DFT results

Within LAK on r2SCAN geometries, an O atom (bonded to 2 In and 1 Zn; to 2 In and 2 Zn without the defect; 3.75 Å from the defect) at an O vacancy (charge +2; the missing O was bonded to 2 In and 2 Zn; nearest metals Zn at 2.3 Å, In at 2.5 Å, Zn at 3.1 Å, Ga at 3.3 Å and In at 3.3 Å) in low-density non-crystalline InGaZnO4 (mass density 5.24 g/cm³) (remark: such values missed their lab check; a learned potential made the glass) is found to have a ¹⁷O quadrupole coupling C_Q (eQV_zz/h) of 5.08 MHz.